DFT results

Calculations on tetragonal scheelite BiVO₄ with GGA-PBEsol yield an electron effective mass of 1.05 m_e.